DFT results

compound & symmetry & system & functional & computed E$_g$ [eV] \\
\hline
RuPdNi$_2$Ge$_4$ & No. 6 & (001) in-plane biaxial strain of -1.5% & DFT-LDA & 0.00 \\